Computed values

## gas-phase reaction BCl2(OiPr) → BCl2 + OiPr
PBE0-D3(BJ) results
initial-state B-O bond length for the ligand that is lost: 1.329 angstrom
sum of Wiberg-Mayer bond orders to the leaving ligand: 1.22
relaxed force constant of the cleaved bond, before cleavage: 697 N/m
q_Bader(LG), reactant (LG = leaving group): -0.76 e
unrelaxed electronic dissociation energy: 582 kJ/mol

## wurtzite Al0.75Sc0.25N doped with Hf (6.25% of cation sites), charge-compensated by cation vacancies (2.08% of cation sites), (0001) film at -3% biaxial strain, one quasi-random Al32Sc12Hf3N48 cell, single domain
DFT-LDA results
remark: the same calculation in r2SCAN+rVV10 missed its lab check
piezoelectric charge constant d33,f of a clamped film, perpendicular to the film plane: 8.53 pm/V

## amorphous 1:1:4 indium-gallium-zinc oxide, Ga atom (bonded to 4 O; 2.74 Å from the defect) at an O vacancy (charge +2; the missing O was bonded to 1 In, 1 Ga and 1 Zn; nearest metals In at 2.3 Å, Zn at 2.5 Å, Ga at 2.7 Å, In at 3.4 Å and In at 3.5 Å)
r2SCAN meta-GGA results
remark: not checked against measurements; a learned potential made the glass; without the cell's charged background, about 0.2 eV higher per unit of positive charge; with the core hole its sign may differ
initial-state Ga 1s binding energy relative to the average for gallium in the defect-free film: 0.40 eV
initial-state Ga 1s core-level shift (CLS) from the same atom's binding energy in the pristine structure: 0.33 eV

## a-SiO2 surface, OH coverage 4.1 nm⁻², etch step (*O)3Si(OH) + HF(g) + H2O(g) → (*O)2SiF(OH) + *OH + H2O(g) (HF breaking the Si-O back bond, with H2O as the proton's relay), at a site where one Si atom starts bonded to O at 1.59, O at 1.61, O at 1.64, O at 1.65 Å, 1.45 nm² cell
transition-state theory on RPBE//r2SCAN+rVV10 results
remark: r2SCAN+rVV10 missed its lab check on barriers; one patch of a glass that a learned potential made; one site of one small amorphous model; the surface is metastable, as it has a lower form
log10 k_ads→TS (s⁻¹) at 25 °C, adsorbed state as reactant: -12.9
log10 k_ads→TS (s⁻¹) at 250 °C, adsorbed state as reactant: -2.6
log10 k_ads→TS (s⁻¹) at 600 °C, adsorbed state as reactant: 2.8

## vacuum-separated ZrO2 (011) slab containing 8 cation planes and constructed from the non-centrosymmetric orthorhombic structure (space group Pca2_1), polar axis c, with 4 H2O taken up on each face and 1 × (H⁺ taken off on the positive face and H⁺ added on the negative face) per 38 Å² cell
r2SCAN+rVV10 results
remark: not checked against measurements
mean QTAIM charge of the cations in cation plane 7 from the surface at the positive end of the polarization: 2.68 e
mean QTAIM charge of the cations in cation plane 8 from the surface at the positive end of the polarization: 2.68 e

## bare Ru(0001) surface, ordered monolayer of the alcohol C8H18O (R-OH → RO* + ½ H2, R = octyl), 4.54 molecules per nm², 2 per cell
optB88-vdW on rev-vdW-DF2 geometries results
remark: not checked against measurements
per-molecule reaction energy ΔEr (from the uncoated surface and gaseous reactant, ΔEr < 0 favorable): -1.64 eV

## amorphous WO3, OH coverage 4.1 nm⁻² (native WOx model), reaction O-H* + Hf(OtBu)4 → O-Hf(OtBu)3* + tBuOH (Hf(OtBu)4 = tetrakis(tert-butoxo)hafnium), 1.46 nm² cell
r2SCAN+rVV10 results
remark: one patch of a glass that a learned potential made
bond distance of the new Hf-O bond in the final state: 2.12 angstrom

## amorphous Al2O3 with 7.2 OH per nm², reaction [C6H5S]* + MoO2Cl2 → Cl* + [C6H5S]MoO2Cl at a full inhibitor layer of benzenethiol (bound by PhSH + OH* → C6H5S* + H2O; 2.7 per nm²), less one molecule per cell,, 1.11 nm² cell, gas at 10 Pa
transition-state theory on ωB97M-V//r2SCAN+rVV10 results
remark: not checked against measurements; from a constrained structure, not a true saddle; one patch of a glass that a learned potential made; the slab has a lower form; the true top may be higher; with estimated vibrations
log10 of the net turnover frequency in s⁻¹ at 250 °C, neglecting competing reactions: 3.4
log10 of the net turnover frequency in s⁻¹ at 400 °C, neglecting competing reactions: 2.7
log10 of the net turnover frequency in s⁻¹ at 550 °C, neglecting competing reactions: 2.2

## AlMe3 adsorbed on bare monoclinic HfO2(001), coverage 0.95 per nm², intact
RPA+rSE@PBEsol//r2SCAN+rVV10 results
remark: not checked against measurements; counts from the monomer, though the vapour can be largely dimers; the surface is metastable, as it has a lower form; at best metastable, as a reacted form is lower in r2SCAN+rVV10
adsorption energy, negative when adsorption is favourable: -2.28 eV

## amorphous 3:1:1 indium-gallium-zinc oxide, 14 Zn atoms, defect-free, quenched sample 4
r2SCAN with semicore states results
remark: such values missed their lab check; a learned potential made the glass
⁶⁷Zn C_Q magnitude averaged over all sites: 19.9 MHz
magnitude of the ⁶⁷Zn quadrupole coupling constant C_Q averaged over the 10 atoms with 4 O nearest neighbors: 20.8 MHz
magnitude of the ⁶⁷Zn quadrupole coupling constant C_Q averaged over the 4 atoms with 5 O nearest neighbors: 17.7 MHz

## asymmetric 40.5° grain boundary (5 -14 3)/(-5 -13 6) (Σ23) in fluorite CoSi2
RPBE results
remark: not checked against measurements; a lower structure may exist; may depend on the cell's size
γGB: 1.16 J m⁻²

## amorphous Si3N4, surface groups: 4.3 NH2/nm² + 4.3 NH/nm², reaction [C5HF6O2]* + HfCl4 → Cl* + [C5HF6O2]HfCl3 at a full inhibitor layer of hexafluoroacetylacetone (enol) (bound by Hhfac + NH2* → C5HO2F6* + NH3; 1.7 per nm²), less one molecule per cell,, 1.16 nm² cell
rev-vdW-DF2//r2SCAN+rVV10 results
remark: not checked against measurements; from a constrained structure, not a true saddle; its edge-sharing tetrahedra may be unusually reactive; one patch of a glass that a learned potential made; other bonds change too; the slab has a lower form
ETS relative to the separated reactants: 0.36 eV
ETS − EIS, with the adsorbed state as initial state (IS): 1.91 eV

## reaction GeClBr2(g) + e⁻ → GeBr2⁺(g) + Cl⁻(g) + e⁻
r2SCAN-D4//ωB97X-D3(BJ) results
remark: not checked against measurements
thermochemical threshold Eth(0 K): 8.15 eV

## Si, carbon-vacancy complex, charge -1, spin 1/2, about Cs symmetry, nucleus: C with 3 Si at 1.86 Å, part of the defect, 4.35 Å from the atom with the most spin
r2SCAN on HSE06 geometries results
remark: in a test radical the isotropic part was over 25% off the all-electron value
¹³C Fermi contact term a: 7.07 MHz
dipolar ¹³C hyperfine coupling constant T (A∥ = a_iso + 2T): 2.53 MHz

## AlN, silicon-on-aluminum substitution complexed with a native nitrogen interstitial, charge 0
r2SCAN meta-GGA results
remark: such values missed their lab check, which had only other elements
initial-state Al 2p core-level shift (CLS) in binding energy vs. pristine bulk, mean over 2 atoms 3.7 Å from the defect centre: 0.17 eV

## gaseous HfCl2I⁻, singlet, anion of: dichloroiodohafnium
ωB97X-D3(BJ) results
vibrational zero-point energy: 0.060 eV

## nitrogen dangling bond with two Ga and one Al back-bond neighbors near the interface between Al2O3 and Al0.25Ga0.75N(0001), 1.1 Å into the Al0.25Ga0.75N from interface 2, the N face, (000-1), of Al0.25Ga0.75N against Al2O3, total charge +1, reaction: among the atoms of N-H + H on an anion, a step that breaks N-H and O-H and forms N-H and O-H
HSE06 hybrid DFT results
remark: one path at one site in one model; a more direct path may be much lower; more than one step, with one saddle converged; not checked against measurements
relative TS energy (reference: neutral dangling bond alone + H2 gas + hole at Ev of Al0.25Ga0.75N): -2.99 eV

## Hf/C co-substituted wurtzite AlN (2.08% of cation sites Hf, 2.08% of anion sites C), stress-free, one quasi-random Al47HfCN47 cell
DFT-LDA results
longitudinal acoustic velocity along c (open circuit): 10.52 km/s

## interstitial O in amorphous In-Ga-Zn oxide (In:Ga:Zn = 1:3:2), at a site where it rests at charge 0 as a peroxide ion, with O bonded to Ga at 1.89 Å, In at 2.13 Å, and O bonded to Ga at 1.93 Å, In at 2.55 Å
r2SCAN meta-GGA results
remark: a learned potential made the glass; not checked against measurements, and a related check on crystals missed; one site in one model
(0/2-) CTL above the VBM: 0.52 eV

## electron-attachment-induced fragmentation of vapor-phase AuF2 into AuF⁻ and neutral F
ωB97M-V//ωB97X-D3(BJ) results
remark: not checked against measurements; includes a large, rough spin-orbit shift
thermochemical threshold Eth(0 K): 0.94 eV

## cation-anion co-doped m-ZrO2 (P21/c), Al on 6.25% of cation sites, F on 3.12% of anion sites, stress-free, one quasi-random Zr30Al2O62F2 cell
r2SCAN+rVV10 results
Z*(Al), mean: 3.43 e
Z*(Zr), mean: 5.25 e
Z*(O), mean: -2.60 e
Z*(F), mean: -1.49 e

## clean Mo(110) surface, reaction Ta(NMe2)5 → TaC8H23N4* + C2H6N* + H* (in which further bonds part too; Ta(NMe2)5 = pentakis(dimethylamido)tantalum), 1.12 nm² cell
r2SCAN+rVV10 results
remark: not checked against measurements; other bonds change too
E(adsorbed products) − E(separated reactants), with the surface annealed: -4.78 eV

## tetragonal (P42/nmc) HfO2 with Gd on 3.12% of the cation sites and Nb on 3.12% of the cation sites, stress-free, one quasi-random Hf30GdNbO64 cell
r2SCAN+rVV10 results
remark: this method missed its lab check
energy above the polar orthorhombic phase (Pca2_1): 67.5 meV per formula unit

## gas-phase dissociation c-C4F7 → C4F6 (SMILES FC1(F)[C]C(F)(F)C1(F)F) + F, parent molecule: heptafluorocyclobutyl radical
ωB97M-V//ωB97X-D3(BJ) results
remark: not checked against measurements
bond strength (BDE, 0 K): 5.32 eV

## gas-phase oxidative addition Mo(CH2CHCH2)Cp(CO) + H2O → MoH(CH2CHCH2)Cp(OH)(CO)
ωB97M-V//ωB97X-D3(BJ) results
remark: this method missed its lab check on transition metals' reaction enthalpies
ΔH_rxn at 298 K: -38.3 kJ/mol
Gibbs free energy change for the reaction at 100 °C and 1 bar: 23.7 kJ/mol
Gibbs free energy change for the reaction at 200 °C and 1 bar: 40.0 kJ/mol
Gibbs free energy change for the reaction at 300 °C and 1 bar: 56.1 kJ/mol
Gibbs free energy change for the reaction at 400 °C and 1 bar: 72.0 kJ/mol

## subsurface interstitial O under the Ni-terminated δ-Ni2Si(100) surface, axes b < a < c, the most weakly bound atom of an adsorbed layer of 5.7 O atoms/nm² (3 per cell), with the others left on the surface, most stable site 2.15 to 4.3 Å deep
rev-vdW-DF2 results
height h of O above the top atoms of the bare surface: -4.47 angstrom
shortest O–Si distance: 1.75 angstrom
shortest O–Ni distance: 2.07 angstrom
distance from O to its nearest O neighbor in the adlayer: 5.58 angstrom
AIM atomic charge q_O: -1.54 e

## amorphous InGaZnO4 bearing 6.9 OH groups per square nanometer, C atom (in C4H10Al; bonded to 3 H and C; C-C 1.53 Å) of reacted AlEt3 (split into C4H10Al (on O) and C2H5 (on Ga)), coverage 0.86 per nm²
HSE06 ΔSCF on r2SCAN+rVV10 geometries results
remark: not checked against measurements; one small patch, and a learned potential made the glass; the surface is metastable, as it has a lower form; other products may be lower
C 1s core-level shift with respect to C bound to 3 H and one C in gas-phase triethylaluminum: -0.93 eV

## wurtzite Al0.75Sc0.25N doped with Zr (12.5% of cation sites), charge-compensated by cation vacancies (4.17% of cation sites), stress-free, one quasi-random Al28Sc12Zr6N48 cell
r2SCAN+rVV10 results
remark: this method missed its lab check
kt²: 22.1 %

## solid W(C5H4tBu)2O, molecular crystal, space group C2/c, 2 formula units per primitive cell, hypothetical packing copied from the Mo analogue
r2SCAN-D4//rev-vdW-DF2 results
remark: the same calculation in rev-vdW-DF2 missed its lab check on differences between like compounds
electronic sublimation energy (no vibrational corrections): 112.8 kJ/mol
molar enthalpy of sublimation at T = 298 K, taken as the electronic sublimation energy minus 2RT: 107.8 kJ/mol
D4 London dispersion contribution to the sublimation energy (no vibrations): 70.8 kJ/mol

## gas-phase dissociation GeMe2Br⁺ → GeMe2 + Br⁺
ωB97M-V//ωB97X-D3(BJ) results
remark: not checked against measurements; a structure keeps a stray imaginary mode
fragmentation energy at 0 K: 7.31 eV

## Ruddlesden-Popper Sr3Ti2O7 with 2 Sn for Ti in 2 formula units, lowest arrangement found, stress-free, space group P21/m, the ideal Ruddlesden-Popper cell's axes a ≤ b, single domain at 0 K and fixed strain
r2SCAN+rVV10 with PBEsol's Born charges and ε∞ results
remark: this method missed its lab check
effective dielectric constant along the b axis over a ±1 MV/cm field range: 27.6
P_ind along b at 1 MV/cm: 2.36 μC cm⁻²
volumetric capacitive energy density at 1 MV cm⁻¹ along b: 1.18 J/cm³

## amorphous In-Ga-Zn oxide (In:Ga:Zn = 5:1:3), O atom (neighbours Ga at 1.83 Å (which has 5 O), In at 2.10 Å (5 O), In at 2.16 Å (4 O); 3.34 Å from the defect) at an O vacancy (charge 0; the missing O was bonded to 3 In and 1 Zn; nearest metals In at 1.7 Å, In at 1.8 Å, In at 2.7 Å, Zn at 2.7 Å and In at 3.6 Å)
HSE06 on r2SCAN geometries results
remark: such values missed their lab check; a learned potential made the glass; the sign means little, as η is near 1
¹⁷O QCC (C_Q): 4.65 MHz
asymmetry parameter of the nuclear quadrupole interaction: 0.84